DFT results

compound  space group  method  wavenumber of the lowest-lying optical phonon at the Brillouin zone centre (negative if imaginary) [cm⁻¹]
Y<sub>4</sub>TaN<sub>5</sub>  I4  PET-OMat-S (machine-learned potential)  139.4
LaRhPdIn<sub>2</sub>  P4/nmm  DFT (PBEsol)  27.00
TaMn<sub>2</sub>Co<sub>3</sub>  Cmmm  DFT (PBEsol)  113.2
Ca<sub>2</sub>Pd<sub>6</sub>Sn  P-3m1  DFT (PBEsol)  67.38
MgSc2B6  P6/mmm  PET-OMat-S (machine-learned potential)  259.3
AgSn<sub>2</sub>Bi  Cmcm  DFT (PBEsol)  32.07
Sc<sub>3</sub>IrO  R-3c  SevenNet-0 (machine-learned potential)  14.09
TiTa<sub>6</sub>Nb<sub>2</sub>  P-3m1  DFT (PBEsol)  51.96
Fe<sub>3</sub>Al<sub>2</sub>  Fdd2  DFT (PBEsol)  63.38
RuCo<sub>2</sub>CuAl<sub>4</sub>  I4/mmm  DFT (PBEsol)  148.0
Ba<sub>2</sub>PN<sub>3</sub>  Cmcm  PET-OMat-S (machine-learned potential)  69.01
Sr2CN2F2  P-3m1  DFT (PBEsol)  70.45